Calculated properties

Ta2NiSe5 (Cmcm) / r²SCAN+rVV10 / formation energy -0.83 eV/atom